Calculated properties

Task: estimate the HSE06 result for an Ag_i center in tetragonal ordered In0.5Al0.5P (P-4m2) (remark: a lower state may be missing; less sure for a partly filled d or f shell; a charge may not be stable; this method missed its lab check).
Answer: transition level above valence band (+1/-1) 2.17 eV and transition level below conduction band (+1/-1) 0.10 eV

Q: What does PBEsol give for the band of the antisymmetric Al-N stretch of NH bonded to three Al (one mode per cell) at the reacting site after the step N-H* + HfCl4 → N-HfCl3* + HCl on AlN(10-10) passivated with one NH2 group on every outermost Al and one H atom on every outermost N (0.9 nm² cell) (remark: the product may have lower forms)?
A: The mean length of the stretching bonds is 1.883 Å.

Q: What does r²SCAN on an unrelaxed geometry taken from a crystal give for gaseous Ti(C8H14NO2)2(NEt2)2 (C8H14NO2 has SMILES COCCN=C(C)C=C(C)[O-]) (from the crystal with space group P21/c, 4 formula units per primitive cell, hypothetical packing copied from the Zr analogue)?
A: The energy of the S = 1 state relative to the S = 0 state is 153 kJ/mol.

Q: What does r²SCAN+rVV10 give for the etch step (*Si)(*SiH)2Si• + HCl(g) → (*Si)(*SiH)2SiCl + H(g) (the dangling bond taking Cl from HCl) on Si(110), with one H on each top Si atom (1.25 nm² cell)?
A: The change in the cell's outward dipole (after the step, with any gaseous product gone, from the surface before the step) is -0.10 e Å.

Q: What does PBEsol at r²SCAN's lattice give for Ga_In-O_i in bixbyite In2O3 (charge +1, C1 symmetry)?
A: The bond length O-O (at the defect) is 1.365 Å.

Task: estimate the rev-vdW-DF2 result for the band of the Mo-Cl stretch of Cl bonded to Mo (mixed with the skeletal bend at Mo bonded to three Cl and two O; one mode per cell) at the reacting site before the step O-MoOCl3* + H2S → O-MoOCl2(SH)* + HCl (earlier: MoOCl4 binds at O-H and loses Cl as HCl) on α-cristobalite SiO2(101) with 4.9 single silanols per nm² (1.6 nm² cell) (remark: such values missed their lab check in r2SCAN+rVV10; less sure, as it couples to atoms that were held).
Answer: harmonic wavenumber 311 cm-1

Task: estimate the HSE06 on r²SCAN geometries result for an O atom (bonded to 2 In and 2 Zn at 2.01 to 2.20 Å) in non-crystalline In-Zn oxide of metal composition In:Zn = 2:1 (defect-free, quenched sample 5) (remark: such values missed their lab check; a learned potential made the glass).
Answer: quadrupole coupling C_Q of ¹⁷O 1.22 MHz

Task: estimate the RPBE//rev-vdW-DF2 result for the reaction Cu(C2H5)* → Cu* + C2H5* on Al/Cu-terminated θ-CuAl2(101) (remark: this method puts whole depositions too far uphill).
Answer: reaction energy (each species adsorbed separately) -0.36 eV

Q: What does LAK on r²SCAN geometries give for an O atom (bonded to 1 Ga and 2 Zn; 3.48 Å from the defect) at interstitial H (charge -1; as H on metal; nearest metals Zn at 1.6 Å, Ga at 1.8 Å, Ga at 2.6 Å, Ga at 3.2 Å and In at 3.2 Å) in amorphous multicomponent oxide with In, Ga and Zn cations in a mole ratio of 1:2:1 (remark: such values missed their lab check; a learned potential made the glass; usually not the lowest form at this charge; includes a lasting rearrangement of the glass)?
A: The quadrupole coupling C_Q of ¹⁷O is 4.07 MHz.

Q: What does PBEsol on rescaled r²SCAN geometries give for a Br_i center in hexagonal C1 W1 (P-6m2) (Br takes a site of C and pushes that atom out, under 1 bar each of HBr and H2, if no compound forms) (remark: not checked against measurements; the small cell strains the interstitial, raising its energy)?
A: The log10 of the solubility in Br atoms per host atom (100 °C) is -152.1, the log10 of the solubility in Br atoms per host atom (400 °C) is -86.7 and the log10 of the solubility in Br atoms per host atom (800 °C) is -56.3.

Q: What does PBEsol on r²SCAN geometries give for one impact of a neutral 35 eV Ar atom on restructured variant of non-crystalline Si3N4 carrying both NH and F (incident along the normal, on a line that passes 1.77 Å from H 0.7 Å above the top and 1.30 Å from N at the top, slab at 0 K, at the moment of the greatest force on the projectile) (remark: not checked against measurements; one trajectory, not a mean; a learned potential made the glass)?
A: The potential energy (relative to the slab at rest and the projectile far away) is 15.14 eV.

Task: estimate the LDA on r²SCAN+rVV10 geometries result for an O vacancy at the 180° domain wall on (010) in polar orthorhombic (Pca2₁) HfO2 (with the tetragonal pattern kept and the polar layers in register, at -1% biaxial strain across the polar axis, charge 0, defect at (0.25, 0.75, 0.25) of the non-polar parent's cell, 3-fold O site, one defect per 53 Å² of wall, wall moving with oxygen staying in its cation tetrahedron) (remark: not checked against measurements).
Answer: highest overall climb for the wall to pass the defect (easier direction) 0.187 eV and highest overall climb for the wall to pass the defect (harder direction) 0.188 eV

Task: estimate the PBEsol (partly with r²SCAN force constants) + T-matrix and Boltzmann transport result for a La_Al center in zinc-blende AlP (F-43m) (neutral) (remark: the same calculation in r2SCAN missed its lab check; from a small supercell, whose images affect the defect strongly).
Answer: threshold defect concentration (lowering the lattice thermal conductivity at 300 K by 10%) 3.4e+18 cm⁻³ and threshold defect concentration (lowering the lattice thermal conductivity at 300 K by 50%) 5.2e+19 cm⁻³

Q: What does HSE06 on r²SCAN+rVV10 geometries give for wurtzite AlN co-doped with Mg (16.7% of cation sites) and Zr (16.7% of cation sites) ((0001) film at 0% biaxial strain, one quasi-random Al32Mg8Zr8N48 cell, uniform polarization reversal through the layered hexagonal structure) (remark: not checked against measurements)?
A: The switching barrier is 249.9 meV per formula unit.

Task: estimate the HSE06 result for a Be_Al center in α-Al2O3 (net spin 1 μB at charge 0 and 0 μB at charge -1) (remark: from an extrapolated curve; such barriers missed their lab check, and real ones can be far lower).
Answer: classical capture barrier from the configuration-coordinate curves (hole capture at charge -1) 0.00 eV and Marcus capture barrier (hole capture at charge -1) 0.01 eV

Q: What does r²SCAN give for a Sc_Ga center in zinc-blende GaP (F-43m) (in its lowest form at each charge) (remark: not checked against measurements)?
A: The isotropic principal value of the elastic dipole (positive if it expands the crystal) (charge 0) is 6.4 eV.